Simulation summary

Task: estimate the DFT-r2SCAN result for an O atom (of a hydroxyl; neighbours Ga at 1.83 Å (which has 4 O), Ga at 1.94 Å (4 O); H at 1.006 Å; 1.01 Å from the defect) at interstitial H (charge +1; as a hydroxyl; nearest metals Ga at 2.3 Å, Ga at 2.4 Å, Ga at 2.4 Å, Ga at 2.5 Å and Ga at 2.9 Å) in Ga<sub>2</sub>O<sub>3</sub> (amorphous) (remark: such values missed their lab check; a learned potential made the glass).
Answer: electric quadrupole coupling constant C_Q of the O-17 nucleus 6.45 MHz and quadrupole asymmetry parameter η 0.21

Task: estimate the HSE06 on r2SCAN geometries result for an O atom (bonded to 1 Ga and 3 Zn; 3.60 Å from the defect) at an O vacancy (charge 0; the missing O was bonded to 2 Ga and 1 Zn; nearest metals Ga at 1.2 Å, Ga at 1.7 Å, Zn at 2.7 Å, Ga at 3.1 Å and Zn at 3.3 Å) in amorphous Ga-Zn oxide (Ga:Zn = 1:1) (remark: such values missed their lab check; a learned potential made the glass).
Answer: electric quadrupole coupling constant C_Q of the O-17 nucleus -3.79 MHz

Task: estimate the DFT-r2SCAN result for an O atom (bonded to 3 Ga; 3.44 Å from the defect) at interstitial H (charge -1; as H on metal; nearest metals In at 1.8 Å, In at 2.2 Å, In at 2.5 Å, Ga at 3.0 Å and Ga at 3.2 Å) in amorphous ternary oxide containing indium and gallium in a mole ratio of 1 to 1 (remark: such values missed their lab check; a learned potential made the glass; usually not the lowest form at this charge).
Answer: electric quadrupole coupling constant C_Q of the O-17 nucleus 5.35 MHz and quadrupole asymmetry parameter η 0.63

Task: estimate the HSE06 on r2SCAN geometries result for an O atom (bonded to 3 In; to 4 In without the defect; 3.65 Å from the defect) at an O vacancy holding two H (charge +2; as one H on metal and a hydroxyl; the missing O was bonded to 4 In; nearest metals In at 2.0 Å, In at 2.3 Å, In at 2.4 Å, In at 2.9 Å and In at 4.0 Å) in In<sub>2</sub>O<sub>3</sub> (amorphous) (remark: such values missed their lab check; a learned potential made the glass; the sign means little, as η is near 1).
Answer: electric quadrupole coupling constant C_Q of the O-17 nucleus -4.82 MHz

Q: What does HSE06 on r2SCAN geometries give for an O atom (bonded to 2 In and 2 Zn; 2.71 Å from the defect) at an O vacancy holding two H (charge 0; as two H on metals; the missing O was bonded to 4 In; nearest metals In at 1.9 Å, In at 2.1 Å, In at 2.4 Å, In at 2.6 Å and In at 3.4 Å) in amorphous ternary oxide containing indium and zinc in a mole ratio of 2 to 1 (remark: such values missed their lab check; a learned potential made the glass; the sign means little, as η is near 1)?
A: The electric quadrupole coupling constant C_Q of the O-17 nucleus is 3.38 MHz.

Q: What does DFT-r2SCAN give for an O atom (bonded to 2 In and 1 Ga at 1.81 to 2.17 Å) in amorphous 2:1:1 indium-gallium-zinc oxide (undefected host, quenched structure no. 8) (remark: such values missed their lab check; a learned potential made the glass)?
A: The electric quadrupole coupling constant C_Q of the O-17 nucleus is 4.64 MHz and the quadrupole asymmetry parameter η is 0.39.

Task: estimate the DFT-r2SCAN result for an O atom (bonded to 2 In and 1 Ga at 1.85 to 2.14 Å) in amorphous 2:3:1 indium-gallium-zinc oxide (undefected host, quenched structure no. 4) (remark: such values missed their lab check; a learned potential made the glass).
Answer: electric quadrupole coupling constant C_Q of the O-17 nucleus 4.71 MHz and quadrupole asymmetry parameter η 0.16

Q: What does LAK on r2SCAN geometries give for an O atom (bonded to 2 In and 1 Ga; 2.81 Å from the defect) at an O vacancy (charge 0; the missing O was bonded to 2 In and 2 Ga; nearest metals In at 1.8 Å, Ga at 2.1 Å, Ga at 2.1 Å, In at 2.6 Å and Ga at 3.3 Å) in amorphous ternary oxide containing indium and gallium in a mole ratio of 1 to 2 (remark: such values missed their lab check; a learned potential made the glass)?
A: The electric quadrupole coupling constant C_Q of the O-17 nucleus is 4.13 MHz.

Q: What does HSE06 on r2SCAN geometries give for an O atom (bonded to 1 In and 2 Ga; to 3 Ga without the defect; 1.67 Å from the defect) at interstitial H (charge -1; as a hydroxyl; nearest metals In at 2.6 Å, In at 2.6 Å, Ga at 2.7 Å, Ga at 2.8 Å and Ga at 3.0 Å) in amorphous 1:2:1 indium-gallium-zinc oxide (remark: such values missed their lab check; a learned potential made the glass; metals trap two of the electrons, and in HSE06 such forms are almost never as stable as charge +1; includes a lasting rearrangement of the glass)?
A: The electric quadrupole coupling constant C_Q of the O-17 nucleus is -2.88 MHz.

Q: What does DFT-r2SCAN give for an O atom (bonded to 3 Zn at 1.89 to 1.92 Å) in amorphous ternary oxide containing gallium and zinc in a mole ratio of 1 to 5 (undefected host, quenched structure no. 6) (remark: such values missed their lab check; a learned potential made the glass)?
A: The electric quadrupole coupling constant C_Q of the O-17 nucleus is 5.34 MHz and the quadrupole asymmetry parameter η is 0.51.

Task: estimate the LAK on r2SCAN geometries result for an O atom (bonded to 4 In; 3.28 Å from the defect) at an O vacancy holding one H (charge +1; as H on metal; the missing O was bonded to 2 In and 2 Zn; nearest metals Zn at 1.9 Å, Zn at 2.0 Å, In at 2.2 Å, In at 2.4 Å and Ga at 3.3 Å) in amorphous 5:1:3 indium-gallium-zinc oxide (remark: such values missed their lab check; a learned potential made the glass).
Answer: electric quadrupole coupling constant C_Q of the O-17 nucleus -2.82 MHz

Task: estimate the HSE06 on r2SCAN geometries result for an O atom (bonded to 3 Ga at 1.87 to 1.91 Å) in amorphous Ga-Zn oxide (Ga:Zn = 5:1) (defect-free, quenched sample 7) (remark: such values missed their lab check; a learned potential made the glass).
Answer: electric quadrupole coupling constant C_Q of the O-17 nucleus 6.10 MHz

Task: estimate the DFT-r2SCAN result for an O atom (bonded to 2 In and 1 Ga; to 2 In and 2 Ga without the defect; 2.57 Å from the defect) at interstitial H (charge -1; as a hydroxyl; nearest metals Ga at 2.4 Å, In at 2.7 Å, Ga at 2.8 Å, Ga at 3.0 Å and Ga at 3.0 Å) in amorphous 3:2:1 indium-gallium-zinc oxide (remark: such values missed their lab check; a learned potential made the glass; metals trap two of the electrons, and in HSE06 such forms are almost never as stable as charge +1).
Answer: electric quadrupole coupling constant C_Q of the O-17 nucleus 3.16 MHz and quadrupole asymmetry parameter η 0.86

Q: What does DFT-r2SCAN give for an O atom (bonded to 3 Ga at 1.84 to 1.90 Å) in amorphous In-Ga oxide (In:Ga = 1:5) (defect-free, quenched sample 6) (remark: such values missed their lab check; a learned potential made the glass)?
A: The electric quadrupole coupling constant C_Q of the O-17 nucleus is 5.96 MHz and the quadrupole asymmetry parameter η is 0.22.

Q: What does DFT-r2SCAN give for an O atom (neighbours Zn at 1.92 Å (which has 3 O), Zn at 1.93 Å (4 O), Zn at 1.97 Å (4 O), Zn at 2.13 Å (5 O); 3.31 Å from the defect) at an O vacancy (charge +2; the missing O was bonded to 1 In and 3 Zn; nearest metals Zn at 2.3 Å, In at 2.4 Å, Zn at 2.8 Å, Zn at 2.9 Å and Zn at 3.0 Å) in amorphous ternary oxide containing indium and zinc in a mole ratio of 1 to 2 (remark: such values missed their lab check; a learned potential made the glass)?
A: The electric quadrupole coupling constant C_Q of the O-17 nucleus is 2.64 MHz and the quadrupole asymmetry parameter η is 0.59.

Q: What does LAK on r2SCAN geometries give for an O atom (bonded to 2 In and 2 Ga; 3.02 Å from the defect) at an O vacancy holding one H (charge -1; as H on metal; the missing O was bonded to 2 In and 1 Ga; nearest metals In at 2.0 Å, Ga at 2.2 Å, In at 2.3 Å, In at 3.4 Å and Ga at 3.6 Å) in amorphous 3:1:1 indium-gallium-zinc oxide (remark: such values missed their lab check; a learned potential made the glass; metals trap two of the electrons, and in HSE06 such forms are almost never as stable as charge +1)?
A: The electric quadrupole coupling constant C_Q of the O-17 nucleus is 4.20 MHz.